## Ga-on-Al substitutional defect near the amorphous Al$_2$O$_3$/amorphous InGa$_3$Zn$_2$O$_8$ heterointerface, d = 5.1 Å from interface 1 into a-Al$_2$O$_3$, local coordination 6 × O
TASK results
remark: one site in one model; one charge is only metastable; the glass itself may hold the carrier; the same calculation in HSE06 missed its lab check
transition level above valence band of amorphous InGa3Zn2O8 (+1/0): -0.13 eV